First-principles data

Al$_2$Ga$_3$InN$_6$ [Cm] was studied in DFT (LDA), where its lattice parameter a equals 11.76 angstrom, its b-axis length equals 3.184 angstrom, its cell parameter along the c axis equals 7.584 angstrom, its density ρ equals 5.599 g/cm^3, its mean nearest-neighbor separation equals 1.915 angstrom and its conventional unit cell angle β equals 105.2 deg.